{"compound": "FeNi2MgN", "space_group": "P4/mmm", "method": "DFT-HSE06", "remark": "without LO-TO splitting", "highest zone-center phonon [cm-1]": 719}
{"compound": "AgCuCdSiTe4", "space_group": "I-4", "method": "DFT-r2SCAN", "remark": "without LO-TO splitting", "highest zone-center phonon [cm-1]": 344}
{"compound": "BaCuAl2", "space_group": "R-3m", "system": "with the lattice vectors of BaPtAl2", "method": "DFT-HSE06", "density of states within about 0.2 eV of the Fermi level [states/eV per atom]": 0.641, "mean Fermi velocity [10⁵ m/s]": 4.751}
{"compound": "Ti6Nb2PdPt3", "space_group": "I4mm", "method": "TPSS", "remark": "doubtful: it includes the strain energy of another functional's geometry", "formation energy [eV/atom]": -0.55}
{"compound": "Pd2Si", "space_group": "P4/nmm", "method": "DFT-PBEsol", "resistivity at 300 K [μΩ cm]": 19.7, "measured": "Pd2Si (P-62m): resistivity = 30 μΩ cm"}
{"compound": "Hf2GaSb3", "space_group": "P-4m2", "method": "rev-vdW-DF2", "formation energy [eV/atom]": -0.47}
{"compound": "TaV2N3", "space_group": "P63mc", "method": "DFT-PBEsol", "bulk modulus [GPa]": 254}
{"compound": "Be4Mg3Se2Te5", "space_group": "R3m", "method": "DFT-PBEsol", "remark": "doubtful", "electron effective mass [m_e]": 0.22}
{"compound": "ordered Si0.3Ge0.7", "space_group": "R3m", "system": "+1% biaxial strain parallel to (0001)", "method": "GAM", "calculated band gap [eV]": 0.23}
{"compound": "NaSrTlCl6", "space_group": "P312", "method": "mTASK", "electron effective mass [m_e]": 1.41}
{"compound": "PtAg3", "space_group": "Pm-3m", "system": "uniaxial strain ε = +3% along [111]", "method": "DFT-HSE06", "volume [Å³/atom]": 17.1}
{"compound": "Cs2KRbS2", "space_group": "P-4m2", "method": "PBEsol+D3(BJ)", "calculated band gap [eV]": 2.05}
{"compound": "VFe4AlSi2", "space_group": "R-3m", "system": "-2.25% biaxial strain in the (10-10) plane, other dimensions held", "method": "HISS", "remark": "without LO-TO splitting", "highest zone-center phonon [cm-1]": 460}
{"compound": "Ga5As2Sb3", "space_group": "R-3m", "method": "DFT-PBEsol", "density of states within about 0.2 eV of the Fermi level [states/eV per atom]": 0.467}
{"compound": "CuHgInTe3", "space_group": "P1", "method": "DFT-HSE06", "calculated band gap [eV]": 0.52}
{"compound": "CeFe2Si2", "space_group": "I4/mmm", "method": "SevenNet-l3i5 (machine-learned potential)", "volume [Å³/atom]": 15.3}
{"compound": "Cs2Cd2SSe2", "space_group": "C2/m", "system": "(100)-plane biaxial strain: +2%, cell clamped out of plane", "method": "DFT-r2SCAN", "lowest optical phonon at the zone centre (negative if imaginary) [cm⁻¹]": 28.54}
{"compound": "Au3Zn2Al", "space_group": "Cmmm", "system": "at 2.5 gigapascals", "method": "DFT-r2SCAN", "remark": "without LO-TO splitting", "highest zone-center phonon [cm-1]": 261}
{"compound": "TaNb2Au6Pb3", "space_group": "Cmmm", "system": "with the lattice vectors of TaNb2Au6Ga3", "method": "DFT-r2SCAN", "lowest optical phonon at the zone centre (negative if imaginary) [cm⁻¹]": 65.67}
{"compound": "ordered In0.8Ga0.2P", "space_group": "I-4", "method": "PBEsol0+SOC", "calculated band gap [eV]": 2.26, "measured": "In0.8Ga0.2P (alloy, F-43m): band gap = 1.54 eV (single crystal, 300 K, direct, absorption)"}
{"compound": "Ba2Ca2As2O", "space_group": "I4/mmm", "method": "DFT-PBEsol", "remark": "doubtful", "lattice thermal conductivity along the c axis at 300 K [W/(m K)]": 1.665}
{"compound": "TiNb4", "space_group": "R-3m", "method": "DFT-PBEsol", "density of states within about 0.2 eV of the Fermi level [states/eV per atom]": 1.547, "shear modulus (Hill average) [GPa]": 36.52, "Young's modulus (Hill average) [GPa]": 102.1, "elastic constant C11 [GPa]": 214.6, "elastic constant C12 [GPa]": 136.2, "elastic constant C13 [GPa]": 145.4}
{"compound": "hexagonal Mn3Ge", "space_group": "P63/mmc", "system": "+0.8% biaxial strain parallel to (0001)", "method": "DFT-r2SCAN", "lattice constant a [Å]": 5.497, "lattice constant c [Å]": 4.373, "density [g/cm³]": 6.891, "mean distance to the nearest neighbour [Å]": 2.690, "shortest distance from Mn to its first shell of neighbours [Å]": 2.690, "longest distance from Mn to its first shell of neighbours [Å]": 2.783, "measured": "unstrained Mn3Ge (hexagonal DO19, P63/mmc): a = 5.36, c = 4.32 Å"}
{"compound": "TiWVC3", "space_group": "P3m1", "system": "+1% biaxial strain in the (10-10) plane", "method": "PET-OMAD-S (machine-learned potential)", "energy relative to the unstrained cell [meV/atom]": 2.841, "mean in-plane stress, positive in tension [GPa]": 4.809}
{"compound": "MgPdInSn", "space_group": "P3m1", "method": "r2SCAN+SOC", "volume [Å³/atom]": 22.9}
{"compound": "GaAl2PAs2", "space_group": "I-4m2", "method": "r2SCAN+D3(BJ)", "hole mass (harmonic mean over directions) [m_e]": 0.271}
{"compound": "Ti4RuPd", "space_group": "P4/mmm", "method": "HISS", "lowest optical phonon at the zone centre (negative if imaginary) [cm⁻¹]": 109.0}
{"compound": "In2SnSe", "space_group": "I-42d", "method": "DFT-PBEsol", "bulk modulus [GPa]": 40}
{"compound": "BaInFeF6", "space_group": "P3m1", "method": "DFT-r2SCAN", "remark": "without LO-TO splitting", "highest zone-center phonon [cm-1]": 505}
{"compound": "GaBP2", "space_group": "P-4m2", "system": "uniaxial strain ε = +0.5% along [001]", "method": "DFT-HSE06", "calculated band gap [eV]": 1.17}
{"compound": "LiAgAl2Te4", "space_group": "I-4", "method": "DFT-HSE06", "calculated band gap [eV]": 2.75}
{"compound": "BaPbSnO4", "space_group": "Cmcm", "method": "SevenNet-0 (machine-learned potential)", "remark": "without LO-TO splitting", "highest zone-center phonon [cm-1]": 691}